Relaxed structures from a DFT study of interstitial O near the interface of SiO2 on the polar faces of Al0.25Ga0.75N

They can include metastable forms and reference structures, such as a clean host or a free molecule. Learned potentials proposed many of the starting structures, and made any amorphous part.

A periodic cell (Al20Ga59H6N75O74Si33), relaxed in r2SCAN:
267
Lattice="11.4786 0 0 -0.4415 11.4701 0 0.8757 -0.6175 24.9292" pbc="T T T"
N 2.313 8.793 0.468
N 4.644 11.022 0.599
N 9.393 4.127 0.718
N 5.452 7.874 0.677
N 6.275 4.855 0.773
N 3.315 5.678 0.771
N 0.181 6.411 0.789
N 7.798 10.278 0.842
N 1.899 0.376 0.886
N 7.24 1.86 0.887
N 1.036 3.357 0.885
N 10.784 9.513 0.909
N 10.388 1.079 0.961
N 4.143 2.657 0.974
N 8.577 7.132 0.968
Ga 4.113 9.252 1.223
Ga 3.763 0.806 1.331
Ga 1.947 6.989 1.315
Ga 7.217 8.496 1.345
Al 1.081 10.03 1.315
Ga 6.813 0.042 1.367
Ga 9.033 2.349 1.424
Ga 11.153 4.661 1.387
Ga 8.035 5.309 1.426
Al 5.049 6.128 1.405
Al 0.608 1.612 1.484
Ga 5.921 3.127 1.523
Ga 2.794 3.933 1.462
Ga 10.395 7.692 1.452
Al 9.501 10.802 1.463
N 4.134 9.185 3.236
N 1.13 9.953 3.236
N 6.8 0.049 3.32
N 3.75 0.817 3.306
N 0.647 1.605 3.348
N 11.186 4.654 3.336
N 5.036 6.18 3.31
N 2.002 6.978 3.304
N 7.18 8.45 3.302
N 9.466 10.751 3.341
N 8.996 2.365 3.376
N 5.927 3.168 3.438
N 2.827 3.96 3.395
N 8.051 5.385 3.378
N 10.335 7.696 3.383
Ga 1.975 0.296 3.906
Al 3.289 5.713 3.94
Al 5.447 7.952 3.902
Al 2.41 8.728 3.915
Ga 10.82 9.492 3.941
Ga 4.598 10.982 3.937
Ga 10.343 1.083 3.956
Ga 7.231 1.835 3.992
Ga 4.141 2.614 3.972
Ga 1.05 3.395 3.98
Ga 9.421 4.154 3.996
Al 6.327 4.93 3.987
Ga 0.21 6.432 3.957
Ga 8.537 7.186 3.959
Ga 7.683 10.237 3.955
N 3.255 5.727 5.843
N 5.434 7.997 5.814
N 2.428 8.713 5.843
N 1.961 0.312 5.851
N 10.339 1.082 5.893
N 7.211 1.807 5.929
N 4.135 2.618 5.911
N 1.015 3.411 5.91
N 9.467 4.178 5.934
N 6.335 4.94 5.873
N 0.216 6.414 5.917
N 8.542 7.218 5.906
N 10.803 9.497 5.878
N 7.645 10.281 5.911
N 4.621 10.978 5.907
Al 6.785 0.058 6.513
Ga 3.721 0.811 6.504
Ga 0.637 1.591 6.503
Ga 9 2.36 6.493
Ga 5.915 3.15 6.523
Ga 2.801 3.929 6.481
Al 11.21 4.662 6.502
Ga 5.027 6.221 6.543
Al 1.955 6.957 6.461
Ga 10.328 7.718 6.499
Ga 7.194 8.48 6.537
Al 4.163 9.228 6.483
Ga 1.087 10.009 6.5
Ga 9.45 10.758 6.494
Ga 8.097 5.432 6.557
N 6.781 0.084 8.409
N 0.668 1.551 8.445
N 8.995 2.354 8.41
N 2.829 3.896 8.414
N 11.207 4.642 8.38
N 1.953 6.942 8.356
N 10.3 7.75 8.446
N 4.199 9.211 8.397
N 9.457 10.747 8.428
N 3.691 0.863 8.456
N 5.884 3.2 8.474
N 8.053 5.421 8.509
N 5.077 6.226 8.533
N 7.153 8.46 8.501
N 1.094 10.075 8.462
Ga 10.331 1.081 9.013
Al 4.133 2.652 8.963
Ga 9.436 4.138 9.04
Ga 0.143 6.442 8.97
Ga 2.403 8.736 8.954
Ga 7.677 10.261 9.039
Al 1.979 0.352 9.085
Ga 7.226 1.884 9.055
Ga 1.054 3.363 9.066
Ga 3.289 5.661 9.059
Ga 8.537 7.22 9.138
Ga 10.803 9.519 9.107
Ga 4.58 11.025 9.052
Al 6.335 4.928 9.159
Al 5.442 7.988 9.182
N 4.095 2.712 10.794
N 10.316 1.104 10.917
N 9.45 4.081 10.944
N 0.174 6.472 10.892
N 2.38 8.665 10.889
N 2.007 0.383 11.03
N 7.267 1.899 11.007
N 1.008 3.286 11.009
N 3.213 5.701 11.037
N 7.712 10.272 10.958
N 4.553 11.013 11.032
N 6.322 4.914 11.119
N 8.556 7.227 11.083
N 10.851 9.568 11.103
Al 1.892 6.935 11.226
N 5.362 8.064 11.172
Ga 6.809 0.096 11.55
Ga 11.214 4.652 11.526
Ga 3.821 0.988 11.554
Al 0.566 1.523 11.604
Al 9.033 2.356 11.589
Ga 5.825 3.061 11.588
Ga 1.202 10.045 11.608
Ga 9.453 10.814 11.562
Ga 2.763 3.873 11.672
Ga 8.171 5.383 11.661
Ga 7.237 8.522 11.724
Al 3.966 9.332 11.661
Ga 4.978 6.199 11.808
Ga 10.359 7.728 11.763
O 5.022 1.901 13.022
O 2.664 9.839 13.086
O 11.718 0.944 13.226
H 2.811 3.774 13.189
O 6.959 -0.069 13.322
O 9.313 2.118 13.282
O 11.399 5.109 13.268
H 10.594 7.863 13.269
O 8.688 5.159 13.369
O 7.531 8.901 13.497
O 4.917 6.028 13.634
O 9.092 11.021 13.8
Si 10.295 1.069 13.999
Si 7.505 10.399 14.081
Si 10.081 5.217 14.17
O 3.124 7.696 14.493
Si 5.16 2.243 14.622
Si 2.986 9.3 14.627
O 6.344 3.389 14.669
O 4.435 9.956 14.849
Si 4.012 6.384 14.915
O 3.697 2.72 15.122
O 10.047 6.592 15.067
O 2.91 5.231 15.249
O 10.155 4.036 15.257
O 5.55 0.986 15.548
O 10.593 1.467 15.536
O 6.895 10.471 15.595
O 1.12 3.214 15.727
O 7.642 5.7 15.733
Si 2.653 3.735 15.824
O 1.925 9.649 15.785
Si 5.333 10.883 15.834
Si 7.043 4.17 15.926
Si 11.028 2.962 16.049
Si 8.878 6.735 16.151
O 4.876 6.715 16.282
O 8.652 8.341 16.449
O 10.954 9.704 16.554
O 8.059 3.157 16.672
O 5.795 4.373 16.949
Si 0.99 9.439 17.104
Si 9.504 9.472 17.263
O 4.762 10.536 17.301
O 2.974 3.738 17.388
Si 5.465 5.842 17.543
O 8.667 10.84 17.539
O 10.531 3.089 17.6
O 9.375 6.156 17.576
O 1.141 7.941 17.753
Si 8.95 3.059 18.031
O 1.422 10.535 18.24
O 6.81 6.367 18.306
Si 3.11 4.596 18.727
O 4.338 5.654 18.674
O 8.676 1.67 18.789
Si 8.301 5.863 18.751
O 9.931 9.031 18.769
Si 8.435 0.086 18.856
O 1.796 5.529 18.906
Si 4.888 10.975 18.855
O 6.884 -0.198 19.046
O 8.459 4.265 19.025
O 4.523 0.9 19.096
Si 1.371 7.076 19.13
Si 1.695 -0.352 19.761
O 3.421 3.447 19.812
O 4.399 9.714 19.769
O 2.143 1.187 19.954
O 8.731 6.776 19.991
O 11.476 6.959 19.984
O 2.545 7.812 19.957
Si 3.624 1.862 20.068
Si 9.954 9.954 20.12
O 11.632 -0.497 20.182
O 8.659 10.894 20.18
Si 10.091 7.234 20.734
Si 3.225 9.079 20.699
O 2.113 10.251 20.819
O 10.013 8.786 21.221
O 4.378 1.876 21.493
O 5.786 -0.307 22.087
O 9.955 6.366 22.097
O 3.604 8.585 22.207
Si 5.255 1.114 22.596
O 6.13 8.6 23.17
O 8.748 3.974 23.291
O 5.333 4.116 23.31
O 11.455 4.264 23.282
O 7.348 6.211 23.261
Si 8.919 6.676 23.267
O 1.528 7.276 23.284
O 6.456 1.868 23.386
O 10.228 1.876 23.448
O 2.728 4.672 23.428
O 1.558 0.831 23.521
Ga 6.039 10.344 23.532
O 7.796 10.831 23.541
O 4.665 6.559 23.561
O 8.761 8.241 23.568
Si 2.697 8.328 23.554
O 10.37 10.28 23.641
O 4.134 0.625 23.736
Ga 7.023 3.643 23.741
O 2.035 9.822 23.688
Si 10.189 3.44 23.811
Ga 1.15 5.546 23.755
Si 6.141 7.189 23.828
Ga 11.295 0.535 23.909
Si 4.192 5.028 23.901
Si 8.893 9.782 23.996
Si 2.733 -0.096 24.053
O 9.839 6.161 24.526
H 8.084 1.223 24.79
H 1.941 2.739 24.789
H 11.596 8.907 24.814
H 5.1 2.084 24.888

A periodic cell (Al20Ga59H6N75O74Si33), relaxed in r2SCAN:
267
Lattice="11.4786 0 0 -0.4415 11.4701 0 0.8757 -0.6175 24.9292" pbc="T T T"
N 9.039 7.079 0.015
N 2.297 8.824 0.452
N 4.625 11.051 0.609
N 9.393 4.147 0.728
N 3.335 5.675 0.727
N 0.29 6.386 0.737
N 5.369 7.927 0.724
N 6.222 4.828 0.769
N 7.78 10.287 0.838
N 1.889 0.399 0.873
N 7.23 1.889 0.892
N 1.027 3.365 0.87
N 10.796 9.593 0.856
N 10.375 1.102 0.959
N 4.115 2.66 0.968
O 8.053 7.102 1.133
Ga 10.467 7.714 1.154
Ga 4.058 9.295 1.23
Ga 3.74 0.823 1.338
Ga 1.998 7.002 1.294
Al 1.076 10.062 1.306
Ga 6.793 0.082 1.366
Ga 9.025 2.362 1.433
Ga 2.781 3.952 1.441
Ga 11.16 4.687 1.366
Ga 7.965 5.225 1.411
Al 5.037 6.143 1.404
Al 0.596 1.629 1.479
Ga 5.879 3.118 1.529
Ga 7.028 8.636 1.453
Al 9.484 10.822 1.456
N 10.284 7.698 3.167
N 4.099 9.215 3.245
N 1.104 9.967 3.22
N 6.775 0.077 3.319
N 3.723 0.834 3.309
N 0.629 1.623 3.342
N 11.168 4.668 3.312
N 5.015 6.199 3.31
N 1.992 6.998 3.283
N 9.435 10.77 3.329
N 8.977 2.379 3.378
N 5.898 3.181 3.441
N 2.808 3.98 3.378
N 8.023 5.38 3.353
N 7.113 8.509 3.364
Ga 1.948 0.308 3.904
Al 3.266 5.728 3.935
Ga 0.166 6.468 3.876
Ga 8.514 7.208 3.861
Al 5.396 7.972 3.929
Al 2.381 8.747 3.909
Ga 10.778 9.471 3.865
Ga 4.574 11.005 3.942
Ga 10.328 1.097 3.951
Ga 7.209 1.859 3.994
Ga 4.113 2.631 3.973
Ga 1.032 3.417 3.966
Ga 9.406 4.172 3.982
Al 6.301 4.944 3.985
Ga 7.658 10.28 3.978
N 1.938 0.324 5.846
N 3.231 5.74 5.835
N 8.525 7.234 5.84
N 5.4 8.009 5.829
N 2.403 8.728 5.833
N 10.774 9.495 5.818
N 10.322 1.095 5.885
N 7.191 1.825 5.929
N 4.112 2.633 5.91
N 0.996 3.429 5.897
N 9.449 4.192 5.918
N 6.312 4.956 5.868
N 0.185 6.439 5.857
N 7.625 10.305 5.921
N 4.601 10.995 5.909
Al 1.925 6.971 6.436
Al 6.764 0.078 6.518
Ga 3.698 0.825 6.502
Ga 0.617 1.608 6.493
Ga 8.983 2.376 6.485
Ga 5.895 3.167 6.522
Ga 2.78 3.944 6.478
Al 11.19 4.685 6.475
Ga 8.082 5.455 6.529
Ga 5.001 6.231 6.545
Ga 10.3 7.727 6.467
Ga 7.178 8.489 6.511
Al 4.136 9.246 6.486
Ga 1.052 10.015 6.474
Ga 9.439 10.765 6.475
N 1.931 6.951 8.336
N 6.763 0.098 8.41
N 0.653 1.566 8.436
N 8.981 2.369 8.401
N 2.813 3.909 8.411
N 11.191 4.66 8.357
N 10.279 7.761 8.418
N 4.178 9.225 8.396
N 1.069 10.084 8.44
N 9.445 10.757 8.409
N 3.674 0.876 8.454
N 5.868 3.213 8.472
N 8.038 5.436 8.486
N 5.058 6.236 8.532
N 7.138 8.47 8.48
Ga 2.38 8.746 8.939
Ga 10.315 1.091 8.999
Al 4.117 2.666 8.963
Ga 9.421 4.156 9.028
Ga 0.122 6.457 8.956
Ga 7.663 10.27 9.021
Al 1.96 0.36 9.069
Ga 7.213 1.898 9.051
Ga 1.036 3.38 9.054
Ga 3.27 5.675 9.055
Ga 8.52 7.232 9.121
Ga 10.783 9.526 9.094
Ga 4.562 11.037 9.052
Al 6.323 4.941 9.152
Al 5.426 8.001 9.172
N 4.086 2.722 10.797
N 10.307 1.112 10.903
N 9.439 4.094 10.937
N 0.156 6.483 10.878
N 2.364 8.675 10.875
N 7.7 10.283 10.941
N 1.997 0.386 11.017
N 7.261 1.91 10.999
N 0.997 3.299 10.998
N 3.201 5.714 11.037
N 4.541 11.021 11.034
N 6.318 4.925 11.113
N 8.542 7.237 11.064
N 10.835 9.574 11.091
Al 1.875 6.945 11.217
N 5.35 8.074 11.163
Ga 6.8 0.106 11.541
Ga 3.811 0.997 11.54
Ga 11.203 4.664 11.522
Al 0.557 1.533 11.585
Al 9.027 2.364 11.579
Ga 5.822 3.074 11.589
Ga 1.186 10.049 11.591
Ga 9.44 10.824 11.555
Ga 2.75 3.884 11.672
Ga 8.167 5.398 11.665
Ga 7.225 8.534 11.708
Al 3.951 9.336 11.661
Ga 4.974 6.209 11.807
Ga 10.339 7.736 11.755
O 5.058 1.938 13.029
O 2.683 9.799 13.093
O 11.723 0.955 13.207
H 2.794 3.777 13.19
O 6.962 -0.063 13.312
O 9.317 2.13 13.271
O 11.413 5.127 13.261
H 10.562 7.86 13.264
O 8.711 5.217 13.373
O 7.537 8.909 13.478
O 4.959 6.03 13.633
O 9.1 11.032 13.771
Si 10.304 1.08 13.984
Si 7.514 10.406 14.063
Si 10.103 5.232 14.179
Si 5.201 2.261 14.633
O 3.21 7.701 14.557
Si 3.013 9.298 14.648
O 6.384 3.403 14.717
Si 4.089 6.377 14.943
O 4.436 10.004 14.874
O 3.731 2.724 15.125
O 10.098 6.577 15.12
O 10.174 4.022 15.239
O 2.967 5.237 15.26
O 10.623 1.467 15.519
O 5.597 1.007 15.561
O 6.924 10.477 15.583
O 1.156 3.228 15.713
Si 2.691 3.742 15.826
O 7.722 5.648 15.809
O 1.92 9.621 15.785
Si 5.369 10.904 15.846
Si 11.065 2.962 16.033
Si 7.106 4.126 15.993
Si 8.934 6.711 16.214
O 4.981 6.661 16.305
O 8.663 8.316 16.466
O 10.953 9.703 16.586
O 8.117 3.083 16.705
O 5.884 4.331 17.044
Si 0.996 9.436 17.118
Si 9.504 9.446 17.291
O 4.835 10.551 17.323
O 3.015 3.743 17.389
O 10.597 3.083 17.591
Si 5.551 5.815 17.6
O 8.654 10.805 17.577
O 9.444 6.187 17.658
O 1.129 7.953 17.803
Si 9.028 3.02 18.056
O 1.456 10.552 18.221
O 6.887 6.34 18.394
Si 3.146 4.606 18.727
O 4.388 5.65 18.697
O 8.799 1.638 18.842
Si 8.388 5.837 18.836
O 9.922 8.976 18.789
Si 5.361 -0.464 18.875
Si 8.469 0.068 18.906
O 1.835 5.541 18.891
O 8.537 4.229 19.04
O 6.903 -0.119 19.103
O 4.52 0.914 19.089
Si 1.403 7.075 19.165
Si 1.706 -0.349 19.745
O 3.42 3.455 19.818
O 4.43 9.741 19.782
O 2.147 1.189 19.963
O 2.602 7.811 19.958
Si 3.626 1.872 20.067
O 8.844 6.649 20.143
O 11.553 6.915 20.085
Si 9.981 9.911 20.128
O 11.194 10.965 20.133
O 8.668 10.827 20.218
Si 3.252 9.093 20.698
O 2.117 10.245 20.803
Si 10.184 7.193 20.875
O 10.113 8.773 21.245
O 4.391 1.892 21.486
O 5.791 -0.289 22.088
O 3.624 8.611 22.213
O 10.101 6.44 22.317
Si 5.262 1.134 22.593
O 5.39 4.149 23.23
O 6.142 8.629 23.204
O 8.773 4.037 23.343
O 11.489 4.275 23.319
O 2.799 4.676 23.331
O 1.546 7.29 23.275
O 6.457 1.883 23.398
O 10.221 1.913 23.441
O 8.729 8.353 23.446
O 1.555 0.865 23.513
O 7.468 6.263 23.458
O 4.732 6.572 23.547
Si 9.047 6.779 23.481
Si 2.698 8.362 23.545
Ga 6.028 10.372 23.543
O 8.213 -0.556 23.593
O 10.351 10.338 23.644
O 4.131 0.647 23.724
Ga 7.042 3.658 23.741
Ga 1.239 5.531 23.71
O 2.029 9.854 23.66
Si 10.205 3.47 23.825
Si 4.248 5.042 23.85
Ga 11.293 0.581 23.908
Si 6.187 7.222 23.87
Si 2.728 -0.068 24.04
Si 8.87 9.84 23.985
H 8.071 1.246 24.795
H 1.93 2.735 24.774
H 11.603 9.081 24.766
H 5.09 2.082 24.883

A periodic cell (Al20Ga59H6N75O74Si33, charge -1, net moment 1 μB), relaxed in r2SCAN:
267
Lattice="11.4786 0 0 -0.4415 11.4701 0 0.8757 -0.6175 24.9292" pbc="T T T"
N 2.314 8.789 0.465
N 4.654 11.016 0.601
N 9.416 4.125 0.735
N 5.451 7.897 0.731
N 6.277 4.849 0.789
N 3.338 5.683 0.787
N 0.218 6.391 0.826
N 1.908 0.364 0.89
N 7.249 1.864 0.897
N 1.055 3.348 0.898
N 10.779 9.504 0.904
N 7.8 10.285 0.858
N 10.4 1.074 0.986
N 4.154 2.653 0.987
Ga 4.106 9.25 1.226
Ga 3.772 0.802 1.331
Ga 1.955 6.98 1.321
N 8.45 7.182 1.32
Ga 10.306 7.641 1.307
Al 1.07 10.012 1.319
Ga 6.822 0.048 1.37
Ga 9.043 2.352 1.434
Ga 11.171 4.657 1.403
Ga 8.05 5.341 1.391
Al 5.065 6.137 1.425
Ga 7.179 8.538 1.433
Al 0.621 1.607 1.493
Ga 5.931 3.131 1.534
Ga 2.808 3.94 1.464
Al 9.506 10.792 1.477
N 1.13 9.955 3.242
N 6.797 0.064 3.33
N 3.751 0.818 3.312
N 5.041 6.187 3.334
N 2.014 6.981 3.32
N 4.121 9.195 3.252
N 0.655 1.605 3.36
N 9.001 2.361 3.39
N 2.832 3.962 3.404
N 11.192 4.647 3.354
N 8.048 5.357 3.395
N 10.354 7.698 3.354
N 7.139 8.503 3.397
N 9.464 10.752 3.357
N 5.924 3.169 3.453
Ga 1.977 0.291 3.906
Al 3.293 5.716 3.946
Ga 0.203 6.446 3.935
Ga 8.543 7.193 3.883
Al 5.429 7.962 3.933
Al 2.404 8.73 3.92
Ga 10.814 9.469 3.922
Ga 4.599 10.985 3.94
Ga 10.348 1.081 3.957
Ga 7.232 1.844 3.996
Ga 4.141 2.615 3.973
Ga 1.055 3.398 3.983
Ga 9.421 4.156 3.998
Al 6.332 4.932 3.993
Ga 7.68 10.262 3.985
N 5.418 7.999 5.845
N 1.961 0.314 5.857
N 10.34 1.085 5.901
N 7.209 1.813 5.94
N 4.133 2.619 5.92
N 1.017 3.412 5.919
N 9.468 4.177 5.945
N 6.329 4.942 5.886
N 3.252 5.727 5.854
N 0.215 6.416 5.918
N 8.539 7.222 5.884
N 2.423 8.717 5.855
N 10.799 9.501 5.878
N 7.644 10.297 5.941
N 4.62 10.982 5.918
Al 6.782 0.067 6.522
Ga 3.718 0.813 6.504
Ga 0.637 1.593 6.5
Ga 9 2.364 6.492
Ga 5.914 3.155 6.523
Ga 2.8 3.931 6.481
Al 11.21 4.667 6.494
Ga 8.099 5.444 6.539
Ga 5.022 6.221 6.548
Al 1.949 6.958 6.456
Ga 10.319 7.716 6.475
Ga 7.197 8.479 6.519
Al 4.156 9.235 6.492
Ga 1.079 10.01 6.494
Ga 9.454 10.76 6.494
N 6.775 0.091 8.42
N 0.665 1.555 8.448
N 8.99 2.356 8.414
N 2.826 3.899 8.419
N 11.206 4.645 8.379
N 1.951 6.946 8.36
N 10.294 7.754 8.438
N 4.194 9.218 8.409
N 9.455 10.752 8.435
N 3.686 0.868 8.463
N 5.88 3.204 8.481
N 8.049 5.427 8.505
N 5.072 6.229 8.543
N 7.15 8.463 8.499
N 1.09 10.079 8.465
Ga 10.328 1.087 9.008
Al 4.129 2.656 8.963
Ga 9.431 4.144 9.028
Ga 0.137 6.447 8.957
Ga 2.398 8.741 8.95
Ga 7.672 10.262 9.029
Al 1.974 0.356 9.082
Ga 7.222 1.89 9.055
Ga 1.051 3.367 9.061
Ga 3.285 5.664 9.056
Ga 8.533 7.224 9.128
Ga 10.799 9.518 9.095
Ga 4.574 11.032 9.054
Al 6.332 4.933 9.153
Al 5.441 7.993 9.177
N 4.089 2.716 10.796
N 10.312 1.111 10.918
N 9.445 4.085 10.936
N 0.169 6.476 10.883
N 2.376 8.67 10.891
N 2 0.388 11.031
N 7.262 1.904 11.012
N 1.003 3.29 11.008
N 3.207 5.705 11.038
N 7.705 10.276 10.956
N 4.548 11.019 11.036
N 6.315 4.918 11.118
N 8.553 7.231 11.082
N 10.847 9.572 11.097
Al 1.887 6.939 11.212
N 5.359 8.069 11.175
Ga 6.804 0.1 11.548
Ga 11.208 4.657 11.512
Ga 9.449 10.818 11.538
Ga 3.813 0.991 11.555
Al 0.56 1.529 11.604
Al 9.028 2.363 11.586
Ga 5.819 3.066 11.585
Ga 8.165 5.386 11.649
Ga 1.196 10.05 11.601
Ga 2.756 3.877 11.669
Ga 7.234 8.527 11.722
Al 3.962 9.337 11.656
Ga 4.971 6.204 11.802
Ga 10.358 7.733 11.753
O 5.001 1.896 13.024
O 2.659 9.859 13.085
O 11.711 0.958 13.231
H 2.801 3.774 13.187
O 6.955 -0.064 13.322
O 9.304 2.125 13.28
O 11.381 5.112 13.257
H 10.604 7.872 13.257
O 8.668 5.135 13.361
O 7.529 8.908 13.498
O 4.895 6.033 13.631
O 9.086 11.03 13.815
Si 10.285 1.077 13.999
Si 7.503 10.407 14.081
Si 10.062 5.22 14.155
O 3.09 7.701 14.47
Si 5.143 2.241 14.62
Si 2.978 9.308 14.618
O 6.327 3.389 14.651
O 4.437 9.943 14.845
Si 3.979 6.393 14.902
O 10.014 6.609 15.029
O 3.684 2.725 15.131
O 2.885 5.234 15.243
O 10.147 4.056 15.259
O 5.532 0.982 15.546
O 10.576 1.481 15.537
O 6.888 10.476 15.595
O 1.104 3.218 15.733
O 7.599 5.738 15.689
Si 2.636 3.74 15.828
O 1.935 9.664 15.788
Si 5.324 10.878 15.832
Si 7.013 4.204 15.895
Si 11.009 2.975 16.052
Si 8.851 6.755 16.118
O 4.828 6.744 16.272
O 8.659 8.36 16.447
O 10.968 9.711 16.537
O 8.034 3.211 16.659
O 5.752 4.399 16.903
Si 0.999 9.441 17.107
Si 9.517 9.497 17.251
O 4.757 10.525 17.298
O 2.949 3.751 17.392
Si 5.428 5.861 17.52
O 9.344 6.133 17.523
O 8.678 10.869 17.514
O 10.502 3.105 17.599
O 1.16 7.938 17.738
Si 8.918 3.094 18.023
O 6.78 6.383 18.259
O 1.425 10.531 18.251
Si 3.1 4.596 18.739
O 4.321 5.663 18.665
Si 8.272 5.892 18.715
Si 8.438 0.103 18.834
O 8.619 1.696 18.755
O 9.959 9.083 18.756
O 1.786 5.526 18.932
Si 4.897 10.952 18.858
O 6.9 -0.239 19.033
O 8.431 4.298 19.023
O 4.545 0.884 19.095
Si 1.357 7.08 19.132
Si 1.72 -0.354 19.779
O 3.449 3.438 19.805
O 4.411 9.689 19.769
O 8.689 6.879 19.89
O 11.436 6.99 19.932
O 2.175 1.184 19.96
O 2.529 7.815 19.964
Si 3.659 1.854 20.076
Si 9.968 9.985 20.123
O 11.661 -0.486 20.212
O 8.691 10.949 20.157
Si 10.044 7.257 20.692
Si 3.239 9.061 20.716
O 2.146 10.252 20.829
O 9.995 8.803 21.206
O 4.429 1.864 21.487
O 9.88 6.312 21.969
O 5.792 -0.328 22.119
O 3.624 8.552 22.216
Si 5.29 1.111 22.618
O 6.246 8.562 23.175
O 8.794 3.975 23.333
O 5.322 4.066 23.338
O 11.563 4.112 23.277
O 1.513 7.291 23.292
O 6.503 1.867 23.382
O 2.735 4.783 23.443
O 7.525 6.183 23.449
Si 9.144 6.627 23.364
O 1.567 0.836 23.532
O 10.194 1.837 23.491
Ga 6.081 10.303 23.535
O 7.835 10.793 23.529
O 4.805 6.533 23.569
O 8.892 8.208 23.593
Si 2.689 8.326 23.562
O 4.144 0.654 23.745
O 2.069 9.838 23.666
O 10.403 10.278 23.661
Si 10.23 3.412 23.829
Ga 7.046 3.668 23.761
Ga 1.066 5.563 23.786
Ga 11.308 0.53 23.934
Si 4.216 5.046 23.91
Si 6.27 7.166 23.88
Si 8.931 9.747 24.007
Si 2.749 -0.086 24.059
O 10.327 6.191 24.363
H 8.097 1.238 24.8
H 1.942 2.744 24.801
H 11.588 8.941 24.81
H 5.11 2.094 24.903
